DFT results

Q: What does binary-encounter-Bethe (BEB) theory on Hartree-Fock orbitals with an ωB97M-V threshold give for gaseous FeI2(CO)2 (name: dicarbonyldiiodoiron) (remark: not checked against measurements; its ionization threshold is unsure; Hartree-Fock's electronic state may differ from DFT's; a ground state's spin is unsure)?
A: The peak value of the total electron ionisation cross-section Q_ion is 17.8 Å² and the electron energy at the peak of the ionisation cross section is 66 eV.

Task: estimate the rev-vdW-DF2 result for an ordered monolayer of the amine C10H6F17N (R-NH2 → RNH2*, R = 1H,1H,2H,2H-perfluorodecyl) on clean Mo(110) single-crystal surface (2.86 × 10¹⁴ molecules/cm², 1 per cell) (remark: this kind of calculation missed its lab check; such tilts were far too large).
Answer: tail-group tilt (from surface normal) 47 °

Q: What does optB88-vdW//rev-vdW-DF2 give for the reaction Ru(EtCp)(dmpd)* + H* → Ru(EtCp)* + Hdmpd* on Ru(0001) (Hdmpd: 2,4-dimethyl-1,3-pentadiene, dmpd: 2,4-dimethylpentadienyl) (remark: this method puts whole depositions too far uphill; an adsorbed state has a lower form, perhaps behind a barrier)?
A: The ΔEr (each adsorbed species calculated separately) is -2.23 eV.

Q: What does optB88-vdW//rev-vdW-DF2 give for the reaction Mo(N(CH3)2)N* → MoN* + N(CH3)2* on Mo/N-terminated β-Mo2N(001) (remark: this method puts whole depositions too far uphill)?
A: The ΔEr (each adsorbed species calculated separately) is 0.75 eV.

Q: What does PBEsol + Landauer transport give for the bcc Nb(110) / bcc Mo(110) junction (stacking listed from the bottom, up to 2.4% strain, close-packed rows aligned) (remark: the same calculation in r2SCAN missed its lab check; an idealized interface)?
A: The resistance-area product is 0.790 fΩ m², the mean electron reflection probability for incidence from the lower Nb is 63.1 %, the R̄ (incident from top Mo) is 42.3 % and the G/A (Landauer) is 0.6678 ×10¹⁵ S/m².

Q: What does a collision-limit estimate on CCSD(T)//PBE0-D3(BJ) give for the gas-phase reaction Sn(NEt2)2 → Sn(NEt2) + NEt2 (remark: not checked against measurements)?
A: The upper limit of log10 k∞ (k∞ in s⁻¹) at 200 °C is -7.2, the upper limit of log10 k∞ (k∞ in s⁻¹) at 300 °C is -2.4 and the upper limit of log10 k∞ (k∞ in s⁻¹) at 400 °C is 0.9.

Task: estimate the r²SCAN+rVV10 result for the reaction Hf-O + H2O → Hf-OH + H-O of one molecule with one Hf-O bond in amorphous phase of Hf₂Si₂O₅N₂ (encounter complex before reaction at one 2.21 Å bond selected for a low-lying TS, attacked Hf centre with 6 O ligands, departing O linked to 3 Hf at 99° and 137° to that bond) (remark: a learned potential made the glass; other bonds change too).
Answer: Bader charge on the attacked Hf atom 2.65 e, atoms-in-molecules (AIM) net charge of the leaving oxygen -1.28 e, net Bader charge on the reacting molecule's O -1.34 e and transferred-H Bader charge 0.67 e

Task: estimate the HSE06-D3(BJ)//r²SCAN+rVV10 result for the ligand transfer Cl* + CH3COOH → CH3COO* + HCl, which hands CH3COO to a top Hf atom (originally bonded to 4 O and 3 Cl) on chlorinated monoclinic HfO₂(1̄11) surface at a Cl coverage of 9.2 nm⁻² (in-plane supercell area: 1.31 nm2) (remark: not checked against measurements; a far lower form of the product probably exists; includes the strain of a crowded layer).
Answer: ΔE_rxn (separated reactants → adsorbed products, before desorption) -0.17 eV

Task: estimate the ωB97M-V//ωB97X-D3(BJ) result for the gas-phase dissociation GaCl2(StBu)⁺ → GaCl(StBu) + Cl⁺ (remark: not checked against measurements).
Answer: fragmentation energy at 0 K 8.15 eV

Task: estimate the r²SCAN+rVV10 result for the band of the rock of SiH2 bonded to C and Ge (mixed with the rock of CH3 bonded to Si; one mode per cell) at the reacting site after the step SiH3CH3(g) → SiH2CH3* + H* (at the two atoms of one dimer (bare Si and bare Ge)) on clean 2×1-reconstructed Si(001) surface (slab model with a cell area of 2.4 nm²) (remark: not checked against measurements; this method's intensities are noisy on Si and Ge, and weak ones by twofold or more; the product may have lower forms).
Answer: infrared band strength per cell for out-of-plane polarisation 1.1 km/mol

Q: What does harmonic transition-state theory on rev-vdW-DF2 give for SiClCH₃(ads) → SiCH₃(ads) + Cl(ads) on the Ni(111) surface (remark: this method missed its lab check on barriers)?
A: The 200 °C forward rate constant, log10(k/s⁻¹) is 11.5, the 300 °C forward rate constant, log10(k/s⁻¹) is 11.7, the 400 °C forward rate constant, log10(k/s⁻¹) is 11.8 and the log10 of the reverse reaction rate per site in s⁻¹ at unit coverages and 300 °C is 7.5.

Q: What does ωB97M-V//ωB97X-D3(BJ) give for gaseous POF3 (name: phosphoryl fluoride)?
A: The P 3s weight in the excess-electron MO of the relaxed anion is 27 %, the F 2p weight in the excess-electron MO of the relaxed anion is 26 %, the P 3p weight in the excess-electron MO of the relaxed anion is 24 %, the O 2p weight in the excess-electron MO of the relaxed anion is 13 %, the weight of the relaxed anion's excess-electron orbital outside the span of the occupied free-atom shells is 8 % and the excess-electron orbital RMS radius (optimised anion) is 1.6 angstrom.

Task: estimate the transition-state theory on optB88-vdW//r²SCAN+rVV10 result for the reaction SiHCl3 → SiCl3* + H* on dried amorphous SiO2, with strained, exposed Si and 1.4 free OH per nm² (1.45 nm² cell, gas at 10 Pa) (remark: r2SCAN+rVV10 missed its lab check on sticking probabilities; one patch of a glass that a learned potential made; the product can fall back, so it assumes a further step that takes 1 s; the slab has a lower form).
Answer: base-10 logarithm of the per-site net rate in s⁻¹ at 150 °C, assuming no competing reactions -2.1, base-10 logarithm of the per-site net rate in s⁻¹ at 250 °C, assuming no competing reactions -1.8, base-10 logarithm of the per-site net rate in s⁻¹ at 350 °C, assuming no competing reactions -1.5 and base-10 logarithm of the per-site net rate in s⁻¹ at 450 °C, assuming no competing reactions -2.3

Task: estimate the r²SCAN-D4//ωB97X-D3(BJ) result for the gas-phase dissociation SeMe(SiH3) → Se(SiH3) + CH3 (remark: not checked against measurements).
Answer: energy required to break the bond at T = 0 K 2.45 eV

Task: estimate the r²SCAN-D4/SMD//B3LYP-D4 with 12 explicit outer waters result for the aqueous equilibrium [VO2(C3H4O4)(H2O)3]⁺ ⇌ [VO(C3H2O4)(OH)(H2O)2] + H2O + H⁺ (ligand, in any protonation state: malonate) (remark: the same calculation in ωB97M-V/SMD missed its lab check; the method's mean absolute error on like measurements is 2.6 log units).
Answer: acid dissociation constant (pKa) at 25 °C -7.9

Q: What does RPBE on r²SCAN geometries give for Mn hopping between interstitial positions in Ti₂N [P4₂/mnm] (remark: not checked against measurements)?
A: The migration energy along [001] is 0.25 eV and the solution energy at the highest saddle point, relative to bulk Mn is 3.99 eV.

Task: estimate the HSE06 on r²SCAN geometries result for Si₃Ge:N (P-4m2, [N] = 7.5×10²⁰ cm⁻³, 6.25% of Ge sites) (ordered alloy, periodic array of neutral dopants, at the undoped r2SCAN lattice, site symmetry m, no spin-orbit coupling) (remark: not checked against measurements; another form is close in energy, and other methods may prefer it).
Answer: projection of the CBM state onto N 2.7 % and Ec(minority spin) − Ec(majority spin) -0.194 eV

Q: What does rev-vdW-DF2 give for AlHCl₂(a) → AlCl₂(a) + H(a) on CoAl(110)-Al/Co?
A: The Al-H bond length in the transition state (breaking bond) is 2.33 angstrom, the ν_imag of the transition state (magnitude, slab frozen) is 377 cm-1 and the Q_ads^TS (Bader, net) is 0.04 e.

Q: What does r2SCAN give for an extra Li atom in amorphous LaAlO3 (charge +1, mean over cells' lowest sites) (remark: this method missed its lab check; a learned potential made the glass)?
A: The distance from Li to its nearest neighbor is 1.84 angstrom.

Q: What does r²SCAN+rVV10 give for MoOCl4 adsorbed on Ir(111), with a quarter layer of O in fcc hollows (2×2) (coverage 0.98 per nm², reacted: split into MoOCl3 (on Ir and O) and Cl (on Ir), 1 Mo-Cl bond opened) (remark: not checked against measurements; other products may be lower)?
A: The ΔE_ads, reactive, from the gas phase (exothermic < 0) is -3.18 eV.

Q: What does PBEsol+SOC + Landauer transport give for the Σ29 (423)[11-2] symmetric tilt grain boundary in CsCl-type IrAl (remark: the same calculation in r2SCAN missed its lab check on pure metals' clean boundaries)?
A: The resistance-area product is 10.1 fΩ m², the mean electron reflectance is 75.6 % and the G/A (Landauer) is 0.07490 ×10¹⁵ S/m².

Q: What does r2SCAN give for an In atom (bonded to 5 O; to 4 O without the defect; 3.93 Å from the defect) at an O vacancy holding one H (charge -1; as H on metal; the missing O was bonded to 2 In and 1 Zn; nearest metals In at 1.9 Å, Zn at 2.1 Å, In at 2.2 Å, In at 3.2 Å and Zn at 3.6 Å) in indium zinc oxide (amorphous, 1 In per 1 Zn) (remark: not checked against measurements; a learned potential made the glass; the structure isn't a minimum in HSE06; it may ionize in a larger cell; metals trap two of the electrons, and in HSE06 such forms are almost never as stable as charge +1; without the cell's charged background, about 0.2 eV higher per unit of positive charge; with the core hole its sign may differ)?
A: The In 1s binding energy shift without final-state effects, relative to the In average in the defect-free film is 0.07 eV and the initial-state In 1s core-level binding energy shift relative to the same atom in the defect-free structure is -0.26 eV.

Task: estimate the rev-vdW-DF2//r²SCAN+rVV10 result for the reaction N-AlMe(OiPr)* + H → N-AlMe(OCMe2)* + H2 (hydrogen abstraction by a radical; following N-H* + AlMe2(OiPr) → N-AlMe(OiPr)* + CH4; the grafted Al is bonded to one N and one NH2 of the surface) on AlN(10-10), with one NH2 on each top Al and one H on each top N (0.93 nm² cell) (remark: not checked against measurements; no saddle was found).
Answer: overall kinetic barrier for reaction and desorption (largest cumulative climb between any state and a later one) 0.07 eV

Q: What does r²SCAN+rVV10 give for one W atom on free-standing monolayer 1H-MoS2 with O in place of one S of the upper face (remark: this method missed its lab check; the atom pulls one of the sheet's from its place)?
A: The relative energy of the permeation transition state (reference: isolated atom) is -0.57 eV, the transition-state energy for passing through the sheet, relative to bulk W is 7.79 eV and the energy at the through-sheet saddle point with respect to an adatom on the defect-free sheet is 1.36 eV.